- RaCuCmSe3 (Cmcm): r2SCAN+rVV10 volume 27 Å³/atom